DFT results

| formula | method | result |
|---|---|---|
| Σ5(210) grain boundary in Cu with C at interstitial site 2 and a vacancy at the loose site (2-fold supercell) | r2SCAN (on a learned potential's structure, mesh ang: 32) | segregation energy per defect -0.344 eV; boundary energy 1.27 J/m² |
| (10-11) grain boundary in Ru with C in hole 1 and C in hole 2 and its roomy atom taken out, in a 2-fold cell | PET-MAD (a learned potential) | segregation energy per defect -0.37 eV; excess volume 0.805 Å |